formula, space group, functional, net magnetic moment [μB/atom]
monoclinic HfTa3VC5, "Cm, monoclinic", r2SCAN meta-GGA, 0.0
cubic Ca2PdAg, "Fm-3m, cubic", DFT (PBE), 0.0
orthorhombic Cu2SiSe3, "Imm2, orthorhombic", HSE06 hybrid DFT, 0.0
tetragonal Zr6RuSi2, "I4/m, tetragonal", r2SCAN meta-GGA, 0.0
orthorhombic CeGdAu, "Pnma, orthorhombic", r2SCAN meta-GGA, 0.0
Pd2BeSi, P21, r2SCAN meta-GGA, 0.0
tetragonal KCuTe, "P4/nmm, tetragonal", r²SCAN+rVV10, 0.0
SrCd2, Imma, r2SCAN meta-GGA, 0.0
orthorhombic LiNi3O4, "Cmmm, orthorhombic", HSE06 hybrid DFT, 0.1
monoclinic KHTeO4, "C2/c, monoclinic", r2SCAN meta-GGA, 0.0
orthorhombic MnFe2Se4, "I222, orthorhombic", r2SCAN meta-GGA, 0.0
cubic ordered SrMg0.5Cd0.5, "Fm-3m, cubic", r2SCAN meta-GGA, 0.0